Task: estimate the PET-OMat-S (machine-learned potential) result for Y2Nb3FeGe4 (yttrium niobium iron germanide) (C222) (remark: without LO-TO splitting).
Answer: top zone-centre optical mode 281 cm-1

Task: estimate the optB88-vdW result for RbKHgTe (rubidium potassium mercury telluride) (F-43m) (remark: without LO-TO splitting).
Answer: top zone-centre optical mode 106 cm-1

Q: What does MACE-MPA-0 (machine-learned potential) give for TiTa3Si2C6 (P3m1) (remark: without LO-TO splitting)?
A: The top zone-centre optical mode is 598 cm-1.

Q: What does PET-OMAD-S (machine-learned potential) give for InGaAl4Sb4P2 (Cm) (remark: without LO-TO splitting)?
A: The top zone-centre optical mode is 399 cm-1.

Task: estimate the GGA-PBEsol result for intermetallic V7Co (I4/mmm) (remark: without LO-TO splitting).
Answer: top zone-centre optical mode 314 cm-1

Q: What does rVV10 give for Sc2SeTe2 (R-3m) (remark: without LO-TO splitting)?
A: The top zone-centre optical mode is 252 cm-1.

Q: What does PET-OMat-S (machine-learned potential) give for V2In2C (vanadium indium carbide) (P63/mmc) (remark: without LO-TO splitting)?
A: The top zone-centre optical mode is 648 cm-1.

Task: estimate the CHGNet 0.3.0 (machine-learned potential) result for BaZr4O9 (barium zirconium oxide) (Pmmn) (remark: without LO-TO splitting).
Answer: top zone-centre optical mode 817 cm-1